Within GGA-PBE, a freestanding sheet of gallium sulfide (GaS) (under an in-plane biaxial strain of +3%) (remark: without LO-TO splitting) is found to have a top optical phonon of 330 cm⁻¹.